Computed values

B3PAsSb (P3m1) / mTASK / hole mass (harmonic mean over directions): 0.204 m_e
tetragonal F5KORb2Zr (I4mm) / PBEsol / computed band gap: 4.57 eV
H6O2ICl (R3m), -2% biaxial strain in the (0001) plane / r2SCAN+rVV10 / computed smallest direct gap: 5.085 eV
tetragonal HfInScZn (P4mm) / HSE06 / computed band gap: 0.00 eV
tetragonal AlGa2In2Sb5 (I-4m2) / PBEsol / volume: 31.0 Å³ per atom
V3Mo2 (R-3m) / PET-OMat-S (machine-learned potential) / shear modulus (Hill average): 46.12 GPa / Young's modulus (Hill average): 128.8 GPa / elastic constant C11: 264.9 GPa / elastic constant C12: 170.3 GPa / elastic constant C13: 185.6 GPa / elastic constant C33: 244.6 GPa
HgZn3Se2Te2 (P3m1), -1.5% uniaxial strain along [11-20] / PBEsol (remark: without LO-TO splitting) / highest zone-center phonon: 215 cm⁻¹
orthorhombic CGeSi2 (Fmm2), -1.6% uniaxial strain along [001] / GFN1-xTB (tight binding) / lowest optical phonon at the zone centre (negative if imaginary): 132.3 cm⁻¹
orthorhombic Ba2Cu3Ga (Pmm2) / HSE06 / density of states within about 0.2 eV of the Fermi level: 0.540 states/eV per atom / shear modulus (Hill average): 13.76 GPa / Young's modulus (Hill average): 36.37 GPa / Poisson's ratio (Hill average): 0.322 / longitudinal speed of sound in a polycrystal: 3.061 km/s / transverse speed of sound in a polycrystal: 1.569 km/s
monoclinic O4ScY (Cm) / r2SCAN / formation energy: -3.17 eV per atom
rhombohedral Al3In5Sb8 (R3m) / PBEsol / elastic constant C44: 20.60 GPa / Poisson's ratio (Hill average): 0.283 / Vickers hardness (empirical estimate): 3.541 GPa / longitudinal speed of sound in a polycrystal: 3.861 km/s / transverse speed of sound in a polycrystal: 2.123 km/s / elastic Debye temperature: 220.8 K
CaZrCo2 (P4/mmm) / r2SCAN / magnetic moment: 0.27 μB per atom